Simulation summary

r2SCAN meta-GGA run on HfZrGe2As2 (P4mm), silicon incorporated on the arsenic sublattice (5-fold site), 1-in-8 replacement finished: ΔE_sub = 1.57 eV
r2SCAN meta-GGA run on Sc5As3Se3 (Pmm2) finished: D_calc = 3.465 g cm⁻³, mean NN distance = 2.576 Å, a-axis lattice constant = 4.281 Å, b-axis lattice constant = 12.67 Å, unit-cell edge length c = 6.064 Å, average distance from Sc to its 4 nearest neighbors = 2.615 Å